Compound, Symmetry, System, Functional, Remark, Result
gaseous CH3NCH2, -, 10 Pa in a N2 background of 100 Pa, unimolecular rate theory on PBE0-D3(BJ), the same calculation in ωB97M-V missed its lab check on main-group rates; faster routes may be missing, "log10 of an upper bound on the total one-step unimolecular decomposition rate in s⁻¹ at 100 °C -24.8; log10 of an upper bound on the total one-step unimolecular decomposition rate in s⁻¹ at 200 °C -16.3; log10 of an upper bound on the total one-step unimolecular decomposition rate in s⁻¹ at 300 °C -10.9; log10 of an upper bound on the total one-step unimolecular decomposition rate in s⁻¹ at 400 °C -7.1; T at which k_uni,max = 0.01 s⁻¹ (upper bound, all one-step unimolecular decomposition channels) 620 °C"
the gas-phase reaction AsH2(NHMe) → AsH2 + NHMe, -, -, ωB97M-V//PBE0-D3(BJ), not checked against measurements, enthalpy of bond dissociation at 298 K 245.5 kJ/mol; Gibbs free energy of reaction at 298 K and 1 bar 196 kJ/mol; Gibbs free energy of reaction at 500 K and 1 bar 162 kJ/mol; Gibbs free energy of reaction at 700 K and 1 bar 129 kJ/mol
hafnium interstitial in amorphous WN, -, "largest-void insertion with ionic relaxation, mean of the per-site values", RPBE on r2SCAN geometries, not checked against measurements; a learned potential made the glass; the glass settled further at some sites, formation energy with μ_Hf = E(bulk Hf) -1.68 eV
aluminium nitride (AlN), -, "N-site Ge (Ge_N), total magnetization (μB): 2 for q = +1, 1 for q = 0", r²SCAN, "such barriers missed their lab check, and real ones can be far lower", "non-radiative electron-capture barrier by Marcus theory, starting from charge state +1 1.90 eV; ΔEb for h⁺ capture (Marcus), initial charge state 0 0.36 eV"
4H-carborundum, -, "Ti–vacancy defect pair (Ti_Si–V_C), hk pair with h on the C sublattice and k on the Si sublattice, net magnetic moment 1 μB when the charge is +1 and 0 μB when it is 0", DD-r2SCAN, "the spin is unsure; a lower electronic state was found; such barriers missed their lab check, and real ones can be far lower", "non-radiative electron-capture barrier by Marcus theory, starting from charge state +1 1.24 eV; classical barrier for hole capture at charge state 0 (configuration-coordinate diagram) 0.68 eV; ΔEb for h⁺ capture (Marcus), initial charge state 0 0.62 eV"
uncovered (111) face of Y2O3 in its bixbyite form, -, "surface Y atom (bonded to 5 O, and to Cl of the adsorbate; 0.8 Å below the adsorbate-free surface's top heavy atom; one of 3 alike) beside reacted MoO2Cl2 (split into ClMoO2 (on O and Y) and Cl (on Y)), at a coverage of 0.52/nm²", HSE06 ΔSCF on r2SCAN+rVV10 geometries, "its lab check passed, but had no case like this; its calibration, in a metal, may not carry over; other products may be lower; less sure for a transition metal in a compound", binding energy Eb of the yttrium 3d5/2 level with respect to the vacuum level of the surface without adsorbates (calibrated to one measured line) 161.04 eV
amorphous Ga-Zn oxide (Ga:Zn = 1:2), -, "Ga atom (bonded to 4 O; 3.35 Å from the defect) at interstitial H (charge -1; as a hydroxyl; nearest metals Ga at 2.4 Å, Zn at 2.5 Å, Zn at 2.5 Å, Zn at 2.6 Å and Zn at 3.0 Å)", HSE06 on r2SCAN geometries, "such values missed their lab check; a learned potential made the glass; it may ionize in a larger cell; metals trap two of the electrons, and in HSE06 such forms are almost never as stable as charge +1; the sign means little, as η is near 1", gallium-71 quadrupolar coupling C_Q -12.4 MHz
the gas-phase ligand exchange TaF5 + BCl3 → TaClF4 + BCl2F, -, -, r2SCAN-D4//ωB97X-D3(BJ), not checked against measurements, ΔH_rxn at 298 K -29.9 kJ/mol
P63mc ZnO containing 1.2×10²¹ cm⁻³ of I_O substitutional defects (2.78% of O sites), -, "neutral dopants in a periodic supercell, undoped r2SCAN lattice parameters, without SOC", HSE06 on r2SCAN geometries, this method missed its lab check, "calculated bandgap shift upon doping, measured between the host-like band edges -0.151 eV"
"a 4-atom Pd cluster on TiN(111), with a full layer of NH in the places of the next N", -, "lowest form found, unreacted with the surface", RPBE, the same calculation in r2SCAN+rVV10 missed its lab check; this method wrongly makes the bulk metal magnetic; an idealized termination, energy per atom above the bulk-metal reference 1.54 eV
gallium mononitride (GaN), -, "F–vacancy defect pair (F_N–V_Ga), charge 0, spin 1/2, about C1 symmetry, nucleus: F with 3 Ga at 2.06 to 2.11 Å, part of the defect, 3.62 Å from the atom with the most spin", r2SCAN on HSE06 geometries, -, atomic spin population (Voronoi partitioning) 0.000 electrons
gas-phase dissociative ionization e⁻ + tBu-amd → CH3CNC(CH3)3 + NtBu⁺ (rearranged) + 2 e⁻, -, "parent molecule: the neutral radical of the N,N'-di-tert-butylacetamidinato ligand", r2SCAN-D4//ωB97X-D3(BJ), not checked against measurements, "Eth (thermochemical, 0 K) 8.90 eV"
Si(001)-(2×1)-H surface with SB steps (unrebonded), -, "reaction Si2H6(g) + H* → SiH3* + SiH4(g) (exchange with a surface group; the molecule's Si atom gives one of its own H atoms to the leaving group, and takes the surface's) at a surface Si atom at a step's edge, surface supercell of 4.73 nm²", transition-state theory on HSE06-D3(BJ)//r2SCAN+rVV10, not checked against measurements, "log₁₀ of the first-order rate constant for reaction from the adsorbed state, in s⁻¹, at 800 °C 4.3; log₁₀ of the first-order rate constant for reaction from the adsorbed state, in s⁻¹, at 1000 °C 5.5"
reaction CH2FI(g) + e⁻ → CH2I⁺(g) + F(g) + 2e⁻, -, -, r2SCAN-D4//ωB97X-D3(BJ), -, "Eth (thermochemical, 0 K) 12.99 eV"
one Rh atom on free-standing monolayer h-BN with a four-atom hole (one N and its three neighbours) whose 6 rim atoms each carry one H, -, -, r2SCAN+rVV10, this method missed its lab check, "Eb at the lowest-energy site, relative to the free atom (positive = bound) 1.27 eV; ETS (through-sheet penetration, free atom = 0) -0.80 eV; energy change on moving one Rh atom from the bulk to its most stable site 4.52 eV; energy at the through-sheet saddle point with respect to bulk rhodium 4.99 eV; most favorable site energy, adatom on the perfect sheet as reference -0.27 eV; energy relative to an adatom on the pristine sheet at the transition state for passing through 0.20 eV"
neutral Mo atom interacting with a neutral Cd atom in vacuum, -, "head-on impact, CM-frame energies, lowest electronic state obtained", scalar-relativistic MP2, not checked against measurements, closest-approach distance at 1 eV 2.275 Å; closest-approach distance at 3 eV 2.073 Å; closest-approach distance at 10 eV 1.791 Å; closest-approach distance at 30 eV 1.499 Å; closest-approach distance at 100 eV 1.184 Å; closest-approach distance at 300 eV 0.931 Å
low quartz (silicon(IV) oxide), -, "Ir at an interstitial site (Ir_i), charge +1, spin 1, about C2 symmetry, nucleus: O with 2 Si at 1.63 Å, 2.67 Å from the atom with the most spin, mean of 2 alike", HSE06, -, integrated p spin density inside the atomic PAW sphere 0.039 electrons
amorphous InGaZnO4 (cooled at 270 K/ps), -, "O atom (neighbours Ga at 1.89 Å (which has 5 O), Ga at 1.92 Å (4 O), Zn at 1.93 Å (4 O); 3.53 Å from the defect) at interstitial H (charge -1; as H on metal; nearest metals Ga at 1.7 Å, Zn at 1.8 Å, Zn at 2.6 Å, In at 3.0 Å and Ga at 3.1 Å)", HSE06 ΔSCF on r2SCAN geometries, "not checked against measurements; a learned potential made the glass; usually not the lowest form at this charge; without the cell's charged background, about 0.2 eV higher per unit of positive charge", ΔBE(O 1s) relative to the O mean in the defect-free film -0.21 eV
the gas-phase dissociation AsF2Br⁺ → AsFBr + F⁺, -, -, ωB97M-V//ωB97X-D3(BJ), not checked against measurements, ΔE_diss(0 K) 11.06 eV
anatase-phase TiO2 in which hafnium replaces 1 of the titanium atoms in 8 formula units, -, "(001) layer biaxially strained by +2%, P2 space group", PBEsol, not checked against measurements, "lowest zone-centre optical mode frequency (24-atom cell, LO–TO splitting neglected) 51 cm^-1; maximum optical phonon frequency at Γ (24-atom cell, LO–TO splitting neglected) 810 cm^-1"
AlAs, F-43m, "S on As's site at the intrinsic stacking fault on (111), charge +1", r²SCAN, not checked against measurements, "dopant segregation energy at the site closest to the fault plane, taken from the side of the polar fault with the lower dopant energy, negative values meaning segregation is favored 0.026 eV; minimum segregation energy over sites near the planar fault, for the side of the polar fault on which the defect has the lower energy, negative if bound to the fault 0.004 eV"
cyclo[CCCH2CHCHCHCH2CH]_ad + O_ad → cyclo[CCCH2CHCHCCH2CH]_ad + OH_ad on the (211) surface of Rh, -, -, harmonic transition-state theory on RPBE//rev-vdW-DF2, -, "lg(kf/s⁻¹) at 200 °C, site-normalised, unit coverages -8.9; lg(kf/s⁻¹) at 300 °C, site-normalised, unit coverages -5.1; lg(kf/s⁻¹) at 400 °C, site-normalised, unit coverages -2.4; log10 of the reverse rate constant in s⁻¹ at 300 °C, per site at unit coverages -0.5"
CH2CCHC adsorbed on the Ni (111) facet, -, -, RPBE//rev-vdW-DF2, the same calculation in rev-vdW-DF2 missed its lab check, ΔEf [CH4(g)/H2(g) reference] 6.11 eV
a-In-Zn-O (cation ratio In:Zn = 1:3), -, "O atom (bonded to 1 In and 3 Zn; 3.44 Å from the defect) at an O vacancy holding two H (charge 0; as two H on metals; the missing O was bonded to 1 In and 3 Zn; nearest metals Zn at 2.1 Å, Zn at 2.1 Å, Zn at 2.3 Å, In at 2.3 Å and Zn at 3.2 Å)", r²SCAN, not checked against measurements; a learned potential made the glass; with the core hole its sign may differ, "O 1s binding energy shift without final-state effects, relative to the O average in the defect-free film 0.30 eV; defect-induced initial-state shift in the O 1s binding energy of the same atom 0.13 eV"
disilicon dinitride oxide (Si2ON2), #36, "Co at an interstitial site (Co_i), chemical potentials referenced to the elemental phases", r2SCAN with HSE06 band edges, a lower state may be missing; not checked against measurements, formation energy (EF = Eg/2) 3.15 eV; equilibrium charge state for a mid-gap Fermi level 1 e
Si–Ge bond cleavage in SiH(GeH3)F-GeH3 (a cluster model of SiGe) by HF2⁻ in aqueous solution, -, "associative attack at 1 molar etchant, with 3 more water molecules included explicitly", PBE0-D3(BJ)/SMD//B3LYP-D4, "this method missed its lab check; the change with temperature is unreliable; rough, as its top isn't a saddle; B3LYP-D4 and ωB97M-V disagree, so the saddle may be misplaced; ωB97M-V's barriers for Ge and SiGe are far above those from measured etch rates", log10 of the Eyring rate constant per bond (s⁻¹) at 80 °C and 1 M etchant 2.1
"2D SnSe (monolayer, SnS prototype)", -, "at +2% strain along the zigzag axis with the other axis held, uniform polarization reversal at fixed lattice, s is the path length over all atoms", r2SCAN+rVV10, not checked against measurements, polar shift of the metal sublattice along the armchair (AC) direction at s = 0.1 Å 0.32 Å; polar shift of the metal sublattice along the armchair (AC) direction at s = 0.19 Å 0.26 Å; polar shift of the metal sublattice along the armchair (AC) direction at s = 0.3 Å 0.17 Å; polar shift of the metal sublattice along the armchair (AC) direction at s = 0.42 Å 0.07 Å; polar shift of the metal sublattice along the armchair (AC) direction at s = 0.52 Å 0.00 Å
gas-phase reaction LaMe3 → LaMe2 + Me, -, -, CCSD(T)//PBE0-D3(BJ), not checked against measurements, enthalpy of bond dissociation at 298 K 256.0 kJ/mol
"BCl3 + Si2H6 → BCl2SiH3 + SiH3Cl (silylation, gas phase)", -, -, ωB97X-D3(BJ), -, "new B–Si bond length in the first product 2.02 Å; BO_Mayer(B–Si) of the new bond in product 1 0.96; q_B (Hirshfeld, product 1) 0.07 e; Si-Cl bond length in the second product (bond formed by the reaction) 2.05 Å; Mayer bond index for the Si-Cl bond formed in the second product 1.13; Hirshfeld charge at the Si center of the second product 0.34 e"
"loss of one O atom from adsorbed MoOI to the Mo(111) surface, leaving MoI* and O*", -, -, rev-vdW-DF2, -, "d(Mo–O) at the transition state for the bond being cleaved 3.62 Å; ν_imag of the transition state (magnitude, slab frozen) 92 cm^-1; net Bader charge of the adsorbate at the transition state -1.31 e; ZPE correction to the forward barrier -0.01 eV"
near-interfacial H_i defect in an a-HfO2/a-InGa3Zn2O8 stack, -, "3.3 Å inside a-InGa3Zn2O8 from interface 2, O coordination number 1 (q = +1) and 1 (q = -1)", HISS, "one site in one model; one charge is only metastable; the glass itself may hold the carrier; includes a wider rearrangement of the stack; the H stays a proton, with its electrons on the stack's own atoms; not converged with the cell's size; its depth differs with its charge; the same calculation in HSE06 missed its lab check", "E(+1/-1) − EV, with EV of amorphous InGa3Zn2O8 4.42 eV"
lithium metatantalate (LiTaO3), #161, "LiNbO3-type, uniaxial compression along [2-1-10], other stress components relaxed", r²SCAN, -, Ta-O bond length (most elongated or least shortened bond) under a compressive strain of 18% 2.489 Å